With WC, we obtain for a two-dimensional (2D) nanosheet of SnSe (tin monoselenide) (both in-plane lattice constants changed by -0.75%) a theoretical band gap of 0.7 eV. With GGA-PBE, we obtain for ordered Ga0.25Al0.75 in C2/m (biaxially strained by -3% in the (001) plane) a density of states within about 0.2 eV of the Fermi level of 0.397 states/eV per atom, an energy relative to the unstrained cell of 4.678 meV/atom and a mean in-plane stress, positive in tension of -0.908 GPa. Calculations on IF3 (iodine trifluoride) in Cmc2_1 with rev-vdW-DF2 yield a lattice constant a of 5.309 Å, a lattice constant b of 7.799 Å, a lattice constant c of 6.838 Å, a density of 4.314 g/cm³, a mean distance to the nearest neighbour of 2.016 Å and a shortest distance from F to its first shell of neighbours of 1.945 Å. Calculations on Al4Cu2NiPt in Pmmm with GGA-PBEsol yield a lattice constant a of 3.013 Å, a lattice constant b of 5.840 Å, a lattice constant c of 5.904 Å, a density of 7.813 g/cm³, a mean distance to the nearest neighbour of 2.545 Å and a shortest distance from Al to its first shell of neighbours of 2.524 Å. Calculations on FeRuBi2O6 in R3 with GGA-PBE yield a net magnetic moment of 0.5 μB/atom. With MACE-MPA-0 (machine-learned potential), we obtain for AgLiC12 in P6/mmm (remark: doubtful: it relaxed to a cell whose proportions differ from the given one's by over 8%) a formation energy of 0.0 eV/atom. In experiments on unstrained BiOBr (P4/nmm), the smallest direct gap is 3.0 eV (293 K, optical absorption). Calculations on tetragonal BiOBr in P4/nmm (-0.75% uniaxial strain along [100]) with HSE03 yield a theoretical smallest direct gap of 3.102 eV. With PET-OMAD-S (machine-learned potential), we obtain for InAlBi2 in P3m1 a lowest optical phonon at the zone centre (negative if imaginary) of 25.96 cm⁻¹.